Calculated properties

Q: What does TASK on r2SCAN geometries give for heavily doped GaSb (F-43m) with 1.56% substitution of Sb by Si ([Si] = 2.7×10²⁰ cm⁻³) (ordered neutral dopants, r2SCAN+rVV10 lattice parameters of the pristine host, spin-orbit coupling neglected) (remark: not checked against measurements)?
A: The penetration of the Fermi level into the valence band is 0.174 eV and the energy difference between the conduction band edge and the Fermi level (Ec − EF) is 1.071 eV.

Q: What does TASK on r2SCAN geometries give for heavily doped InSb (F-43m) with 1.56% substitution of Sb by Si ([Si] = 2.3×10²⁰ cm⁻³) (ordered neutral dopants, r2SCAN+rVV10 lattice parameters of the pristine host, spin-orbit coupling neglected) (remark: not checked against measurements)?
A: The Fermi level position below the VBM in a rigid-band model of the undoped host with the same number of holes is 0.134 eV and the rigid-band density of states at the Fermi level of the undoped host at the same hole concentration is 2.6e+21 per eV per cm³.

Q: What does TASK on r2SCAN geometries give for diamond (Fd-3m) with B on 0.781% of the C sites (1.4×10²¹ cm⁻³) (periodic array of neutral dopants, at the undoped r2SCAN lattice, no spin-orbit coupling) (remark: not checked against measurements)?
A: The penetration of the Fermi level into the valence band is 0.368 eV and the energy difference between the conduction band edge and the Fermi level (Ec − EF) is 4.570 eV.

Q: What does TASK on r2SCAN geometries give for heavily silicon-doped GaP (F-43m, 1.5×10²¹ dopant atoms/cm³ on 6.25% of the phosphorus sites) (periodic neutral impurities, r2SCAN lattice of the undoped host, spin-orbit coupling neglected) (remark: not checked against measurements)?
A: The hole Fermi energy (Ev − EF) with the acceptors replaced by host atoms and their holes compensated by jellium is 0.353 eV.

Task: estimate the HSE06 on r2SCAN geometries result for heavily doped BAs (F-43m) with 1.56% substitution of As by Ge ([Ge] = 5.7×10²⁰ cm⁻³) (periodic neutral impurities, r2SCAN lattice of the undoped host, spin-orbit coupling neglected) (remark: not checked against measurements).
Answer: penetration of the Fermi level into the valence band 0.247 eV and energy difference between the conduction band edge and the Fermi level (Ec − EF) 1.997 eV

Q: What does DFT (r2SCAN) give for heavily copper-doped ZnSe (F-43m, 1.4×10²¹ dopant atoms/cm³ on 6.25% of the zinc sites) (periodic neutral impurities, r2SCAN lattice of the undoped host, spin-orbit coupling neglected) (remark: not checked against measurements; the band is ill-defined at some k-points)?
A: The penetration of the Fermi level into the valence band is 0.150 eV and the energy difference between the conduction band edge and the Fermi level (Ec − EF) is 1.789 eV.

Q: What does LAK on r2SCAN geometries give for heavily doped InSb (F-43m) with 1.56% substitution of In by Cd ([Cd] = 2.3×10²⁰ cm⁻³) (ordered neutral dopants, r2SCAN+rVV10 lattice parameters of the pristine host, spin-orbit coupling neglected) (remark: not checked against measurements)?
A: The penetration of the Fermi level into the valence band is 0.124 eV and the energy difference between the conduction band edge and the Fermi level (Ec − EF) is 0.460 eV.

Q: What does DFT (r2SCAN) give for Si3Ge:Tl (P-4m2, [Tl] = 3.8×10²⁰ cm⁻³, 1.04% of Si sites) (ordered alloy host, neutral dopants in a periodic supercell, site with 2 Si and 2 Ge neighbors, lattice fixed at undoped r2SCAN values, C2v site, without spin-orbit coupling) (remark: not checked against measurements; another form is close in energy, and other methods may prefer it)?
A: The Fermi level position below the VBM in a rigid-band model of the undoped host with the same number of holes is 0.187 eV and the rigid-band density of states at the Fermi level of the undoped host at the same hole concentration is 3.4e+21 per eV per cm³.